[RPBE//r²SCAN+rVV10] CrF3(01-12) slab at its fivefold-coordinated site, reaction Cr* + 3 F* + HCl(g) → Cr vacancy + CrF2Cl(g) + HF(g) at a top Cr atom (originally bonded to 5 F), 1.27 nm² surface cell (remark: r2SCAN+rVV10 missed its lab check on which materials etch; includes a rearrangement of the surface): overall energy of reaction per atom etched = 2.97 eV